InGa₆As₃Sb₄ (space group Imm2, No. 44), neutral V(Sb) defect (site 4 of 4), 28-atom simulation cell by SOGGA11 -> calculated energy gap between occupied and unoccupied states 0.000 eV